{"formula": "K2TeBr4", "sg": "I4/mmm", "xc": "LDA", "formation energy from the elements [eV per atom]": -1.4}
{"formula": "LiTlC", "sg": "No. 216", "xc": "SCAN", "formation energy from the elements [eV per atom]": 0.7}
{"formula": "ordered Mg0.5Cd0.5Se", "sg": "No. 31", "xc": "PBEsol", "formation energy from the elements [eV per atom]": -0.8}
{"formula": "ordered Ca5Mg0.5Cd0.5", "sg": "No. 139", "xc": "OFR2", "formation energy from the elements [eV per atom]": -0.1}
{"formula": "Ca2NiAuN", "sg": "No. 123", "xc": "LDA", "formation energy from the elements [eV per atom]": -0.9}
{"formula": "SnGe2As3", "sg": "No. 8", "xc": "optB88-vdW", "formation energy from the elements [eV per atom]": 0.0}
{"formula": "YNiZn4", "sg": "No. 187", "xc": "r²SCAN", "formation energy from the elements [eV per atom]": -0.4}
{"formula": "Sc2GeTe", "sg": "No. 194", "xc": "AM05", "remark": "doubtful: it includes the strain energy of another functional's geometry", "formation energy from the elements [eV per atom]": -1.0}
{"formula": "MoRh2", "sg": "Immm", "xc": "r²SCAN", "formation energy from the elements [eV per atom]": -0.2}
{"formula": "In4GaAl3P8", "sg": "No. 119", "xc": "PBEsol", "formation energy from the elements [eV per atom]": -0.4}
{"formula": "CdGeTeO6", "sg": "No. 149", "xc": "RPA@r²SCAN", "formation energy from the elements [eV per atom]": -1.5}
{"formula": "RbCuTe", "sg": "No. 194", "xc": "r²SCAN", "formation energy from the elements [eV per atom]": -0.7}
{"formula": "TiSi2C3", "sg": "No. 156", "xc": "optB88-vdW", "formation energy from the elements [eV per atom]": -0.2}
{"formula": "In4B2As3Sb3", "sg": "No. 156", "xc": "PET-OMat-S (machine-learned potential)", "formation energy from the elements [eV per atom]": 0.3}
{"formula": "CaIn2As2", "sg": "No. 166", "xc": "r²SCAN-L", "formation energy from the elements [eV per atom]": -0.7}
{"formula": "YRe2Ga2C", "sg": "P4/mmm", "xc": "HSE06", "formation energy from the elements [eV per atom]": -0.3}